a dielectric-dependent hybrid with spin–orbit coupling run on Sr0.5Pb0.5Zr0.25Ti0.75O3/lead zirconate heterojunction, strained to SrSnO3 (001) (remark: this method failed a lab check: barrier for electrons) finished: conduction-band offset (second layer minus the first layer) = 0.636 eV
r2SCAN+rVV10 run on La4Ti3O12(10-14) (R-3) with a copper(I) bromide (100) (F-43m) overlayer finished: work of interfacial separation = 0.80 J m-2, shortest interfacial contact distance = 1.86 angstrom, interfacial dipole energy = 2.10 eV
DFT-r2SCAN run on crystalline rhenium/a-ZrO2, with 4.5 O/nm² at the interface (remark: a learned potential made the glass) finished: Φ_m of the separated electrode = 5.418 eV, unrelaxed W_ad = 2.230 J m-2
r2SCAN+rVV10 with HSE06 band edges run on Im-3m Ta(110) on P-4m2 Ga2AsP(100) [zincblende (110)] (remark: this method failed a lab check: a barrier's change between two metals on one substrate) finished: Φ_Bn = 0.98 eV, Φ_Bp = 0.78 eV
r2SCAN+rVV10 run on lithium oxide (111) (Fm-3m) with a ZnPdF6(01-12) (R-3) overlayer finished: work of interfacial separation = 0.86 J m-2, shortest interfacial contact distance = 1.93 angstrom, interfacial dipole energy = 3.76 eV
r2SCAN with hybrid band edges run on a-In2Zn2O5 on top of gallium nitride (remark: a learned potential made the glass; this method failed a lab check: barrier for electrons) finished: electron barrier height = -1.579 eV
r2SCAN+rVV10 run on silver(111) in contact with Co-terminated cobalt monosilicide (111) (FeSi type) finished: work of separation (WoS) = 2.16 J m-2, adhesion energy W_ad (capped at twice the metal's surface energy) = 2.16 J m-2, Young–Dupré contact angle = 42 °, interface spacing = 1.76 angstrom
r2SCAN+rVV10 run on calcium fluoride (111) (Fm-3m) with a Sb2Te(0001) (P-3m1) overlayer (remark: this method failed a lab check: work of separation) finished: work of interfacial separation = 0.21 J m-2